Computed values

Calculations on HBr on the AlN(0001) surface with three F atoms per four top-layer Al (coverage 1.00 per nm², reacted: split into Br (on Al) and H (on F), 1 Br-H bond opened) with HSE06-D3//r2SCAN+rVV10 (remark: not checked against measurements; the slab has an unscreened polarization field; other products may be lower) yield an E_ads for reactive adsorption from the gas phase (negative if exothermic) of -1.46 eV.
Calculations on gaseous Fe(C4H6)(CO)3 (name: (butadiene)tricarbonyliron) with G0W0@ωB97X-D3(BJ)//ωB97X-D3(BJ) (remark: not checked against measurements) yield a binding energy of occupied level 7 counted down from the HOMO, degenerate levels counted once of 13.3 eV, a binding energy of occupied level 8 counted down from the HOMO, degenerate levels counted once of 13.4 eV, a binding energy of occupied level 9 counted down from the HOMO, degenerate levels counted once of 13.9 eV, a binding energy of occupied level 10 counted down from the HOMO, degenerate levels counted once of 14.4 eV, a binding energy of occupied level 11 counted down from the HOMO, degenerate levels counted once of 14.7 eV and a binding energy of occupied level 12 counted down from the HOMO, degenerate levels counted once of 15.4 eV.
Calculations on the O_Se-P_Se associate in 2H-WSe₂ (space group P6₃/mmc, no. 194) (2H polytype, at the measured lattice, charge -1, C3v symmetry, local vibrational mode: the highest of 5) with RPBE yield a harmonic vibrational wavenumber of 528 1/cm.
With r2SCAN, we obtain for an O atom (bonded to 2 Ga and 1 Zn; 3.48 Å from the defect) at interstitial H (charge +1; as a hydroxyl; nearest metals Zn at 2.4 Å, Zn at 2.5 Å, Zn at 2.6 Å, Zn at 3.2 Å and Zn at 3.2 Å) in amorphous Ga-Zn-O with Ga:Zn = 1:2 (remark: such values missed their lab check; a learned potential made the glass) a ¹⁷O NMR quadrupolar coupling parameter C_Q of 5.37 MHz and a quadrupolar asymmetry parameter η_Q of 0.19.
With HSE06 on r2SCAN geometries, we obtain for an In atom (bonded to 6 O; 3.61 Å from the defect) at an O vacancy (charge +2; the missing O was bonded to 2 In, 1 Ga and 1 Zn; nearest metals In at 2.3 Å, In at 2.3 Å, Ga at 2.3 Å, Zn at 2.4 Å and Ga at 3.6 Å) in a-InGaZnO (In:Ga:Zn = 3:2:1) (remark: such values missed their lab check, which had only other elements; a learned potential made the glass; includes a lasting rearrangement of the glass) a ¹¹⁵In NQCC (C_Q) of 226 MHz.
With optB88-vdW//rev-vdW-DF2, we obtain for RhCl(CO)₂* → RhCl(CO)* + CO* on NH-precovered Rh(211) (7.5 NH/nm²) (1.07 nm² cell) (remark: the same calculation in rev-vdW-DF2 missed its lab check on clean surfaces' barriers; the layer rearranges into a higher form than its reference, and a lower one may exist; an adsorbed state may be short-lived) an activation energy (E_a) relative to the adsorbed reactant state of 0.21 eV.
Calculations on the aqueous cleavage of the Si-O bond of Si(OH)2F-OH by F⁻ with NH4⁺ (3 further explicit waters, etchant at 1 mol/L, its parts already together, associative path) with DLPNO-CCSD(T)/CBS//B3LYP-D4 plus ωB97M-V/SMD solvation (remark: this method missed its lab check; a structure keeps a stray imaginary mode) yield a relative Gibbs energy of the adduct INT2 (25 °C, separated reactants as zero) of 41.3 kJ mol⁻¹.
With r2SCAN+rVV10, we obtain for the band of the Si-H stretch of SiH bonded to two C and Si (one mode per cell) beside the reacting site before the step C2H2(g) → C2H2* (at the two atoms of one dimer (bare Si and bare Si)) on 3C-SiC(001)-2×1, otherwise H-covered (1.5 nm² cell) (remark: not checked against measurements) an I_IR per cell (E ⊥ surface) of 7.5 km/mol.
Calculations on an In atom (bonded to 6 O; 3.72 Å from the defect) at an O vacancy holding one H (charge +1; as H on metal; the missing O was bonded to 2 In and 1 Ga; nearest metals Ga at 1.9 Å, In at 2.1 Å, In at 2.7 Å, In at 3.3 Å and In at 3.5 Å) in amorphous In-Ga-O with In:Ga = 2:1 with r2SCAN (remark: such values missed their lab check, which had only other elements; a learned potential made the glass) yield a ¹¹⁵In NQCC (C_Q) of 410 MHz and a quadrupolar asymmetry parameter η_Q of 0.69.
With r2SCAN+rVV10, we obtain for a free-standing (011) film of 8 cation layers cut from monoclinic (P21/c) Hf0.5Zr0.5O2 (Hf and Zr in alternate planes, with 1 × (O added as a peroxide) on each face per 38 Å² cell) (remark: not checked against measurements) an average bond length in cation layer 1 from the surface with the higher vacuum level of 2.078 Å, an average bond length in cation layer 2 from the surface with the higher vacuum level of 2.125 Å, an average bond length in cation layer 3 from the surface with the higher vacuum level of 2.136 Å, an average bond length in cation layer 4 from the surface with the higher vacuum level of 2.136 Å, an average bond length in cation layer 5 from the surface with the higher vacuum level of 2.136 Å and an average bond length in cation layer 6 from the surface with the higher vacuum level of 2.136 Å.
Calculations on the gas-phase ion-pair formation e⁻ + Ge(NMe2)3 → Ge(NMe2)2⁻ + NMe2⁺ (rearranged) + e⁻ with B2GP-PLYP-D3(BJ)//ωB97X-D3(BJ) (remark: not checked against measurements) yield a minimum energy thermochemically required for the reaction at 0 K of 6.81 eV.
With ωB97M-V/C-PCM//B3LYP-D4, we obtain for the aqueous cleavage of the B-O bond of B(OH)F-OSi(OH)3 (a cluster model of borosilicate glass) by F⁻ with NH4⁺ (3 further explicit waters, etchant at 1 mol/L, its parts already together, associative path) (remark: this method missed its lab check; no saddle was found, so a constrained structure stands in for it) a ΔG(TS3, B–O cleavage) vs. separated reactants at 25 °C of 46.7 kJ mol⁻¹.
With HSE06 on r2SCAN+rVV10 geometries, we obtain for an α-PbO₂-type TiO₂ supercell of 16 formula units with 1 Ti replaced by Mg and another 2 by Sb (lowest arrangement found, stress-free) (remark: the same calculation in r2SCAN+rVV10 missed its lab check; the rutile cell can't hold a distortion that may lower it; these methods wrongly put other TiO2 phases below rutile; the α-PbO2-type cell's phonons weren't tested) an energy difference ΔE relative to the rutile structure of 6.3 meV per formula unit.
Calculations on Zr_i in amorphous Cu₅₀Ta₅₀ (relaxed from the largest voids, mean over sites) with RPBE on r2SCAN geometries (remark: not checked against measurements; a learned potential made the glass) yield a solution energy referenced to bulk Zr of 0.50 eV.
Calculations on a silicon vacancy close to the Si(001)/HfO₂ interface (4.6 Å into the Si from interface 2, the lower (001) face of Si against HfO2, at a site bonded to 4 Si) with HSE06 (remark: one site in one model; one charge is only metastable; this method missed its lab check; includes rebonding) yield an ε_vert(+2→+1) − E_V(Si) of 0.12 eV, an ionic relaxation energy in charge state +1 after a vertical transition from charge state +2 of 0.26 eV, an ε_vert(+1→+2) − E_V(Si) of -0.33 eV, an ionic relaxation energy in charge state +2 after a vertical transition from charge state +1 of 0.19 eV and a ΔQ (+2/+1) of 2.9 amu^½ Å.
Calculations on the reaction MoH2(EtCp)2* → MoH(EtCp)2* + H* on Mo(110) precovered with 1.7 (EtCp) per nm² (1.75 nm² cell) with optB88-vdW//rev-vdW-DF2 (remark: the same calculation in rev-vdW-DF2 missed its lab check on clean surfaces' barriers; an adsorbate's ring lies on the surface, and has nearly left its metal) yield an activation energy (E_a) relative to the adsorbed reactant state of 0.19 eV.
With HSE06 on r2SCAN+rVV10 geometries, we obtain for (Mg, Si) co-doped layered hexagonal AlN with 8.33% Mg and 8.33% Si on the cation sites, layers held flat (clamped to the wurtzite phase's (0001) plane at +1% biaxial strain, one quasi-random Al40Mg4Si4N48 cell) (remark: not checked against measurements) a VBM relative to the wurtzite film's VBM (anion-aligned) of 1.08 eV and a ΔE_c (conduction-band edge minus that of the wurtzite film, anion-referenced) of 0.81 eV.
With PBEsol on rescaled r2SCAN geometries, we obtain for interstitial N paired with Si substituting for Ru in Ru (space group P6₃/mmc, no. 194) (96-site supercell) (remark: not checked against measurements; the interaction reaches far, so further shells and periodic images may matter; only an order of magnitude, with no vibrational entropy) a base-10 logarithm of the mass-action constant for pair formation at 100 °C (dilute solution, concentrations per host atom) of 6.4 and a base-10 logarithm of the mass-action constant for pair formation at 400 °C (dilute solution, concentrations per host atom) of 3.9.
Calculations on an In atom (bonded to 4 O at 2.01 to 2.15 Å) in amorphous In-Zn-O with In:Zn = 1:1 (defect-free, quenched sample 7) with r2SCAN (remark: such values missed their lab check, which had only other elements; a learned potential made the glass) yield a ¹¹⁵In NQCC (C_Q) of 289 MHz and a quadrupolar asymmetry parameter η_Q of 0.30.
With r2SCAN+rVV10//rev-vdW-DF2, we obtain for SiH₃SiH₂ adsorbed on the F-precovered (16.9 nm⁻²), Si-terminated (112) surface of tetragonal MoSi₂ (1.24 nm² cell) (remark: the same calculation in rev-vdW-DF2 missed its lab check on clean surfaces; the surface itself rearranges; the layer rearranges into a higher form than its reference, and a lower one may exist; the layer has a lower arrangement that the search missed; may include a further rebuilding of the surface) a formation energy w.r.t. SiH₄(g) + H₂(g) of 0.28 eV and a ΔΔE_ads vs. clean surface (positive = weaker binding) of 1.24 eV.
Calculations on an ordered monolayer of the phosphonic acid C12H24F3O3P (R-PO(OH)2 → RPO3H* + ½ H2, R = 12,12,12-trifluorododecyl) on bare Pt(111) substrate (3.75 molecules per nm², 1 per cell) with r2SCAN+rVV10 on rev-vdW-DF2 geometries (remark: this kind of calculation missed its lab check; such changes were mostly too negative) yield an overlayer-induced change in work function ΔW of -0.79 eV.
Calculations on Co on Mg's site in MgO (space group Fm-3m) (net spin 1 μB at charge +2 and 0 μB at charge +1) with HSE06 (remark: the spin is unsure) yield a (2+/+) level relative to the valence band maximum of 0.44 eV and a (2+/+) level's depth below the conduction band minimum of 6.10 eV.
Calculations on the reaction O-AlEt2* + O3 → O-AlEt(CH2CH2-OOOH)* (oxidant's insertion; following O-H* + AlEt3 → O-AlEt2* + C2H6; the grafted Al is bonded to one O and one OH of the surface) on α-cristobalite SiO2(101) with 4.9 single silanols per nm² (1.63 nm² cell) with r2SCAN+rVV10 yield a ZPE correction to the transition state energy, referenced to the separated reactants of -0.11 eV and a ΔE_ZPE of the product state, referenced to the separated reactants of 0.14 eV.
Calculations on iron substituting for indium near the interface of amorphous HfO₂ on amorphous In₂O₃ (3.0 Å into the amorphous In2O3 from interface 1) with TASK (remark: one site in one model; one charge is only metastable; the glass itself may hold the carrier; includes a wider rearrangement of the stack; involves a charge at which the stack's own anions bond to each other) yield a (+4/+3) charge transition level above the VBM of amorphous In₂O₃ of -0.99 eV.